Simulation summary

compound; symmetry; theory; volume [Å³ per atom]
Ca3STe2; I4/mmm; PET-OMat-S (machine-learned potential); 30